Simulation summary

- near-interface O vacancy in interface model 3 of SiO$_{2}$ on Si(001), 5.7 Å into the amorphous SiO2 from interface 1, total charge 0, reaction: Si-Si + NH3 → Si-NH2 + H-Si: r²SCAN+rVV10 (remark: one path at one site in one model; an end point may not be fully relaxed; may include a change elsewhere in the stack; not checked against measurements) FS energy referenced to the separated reactants, neutral site and gas-phase NH$_{3}$ -1.69 eV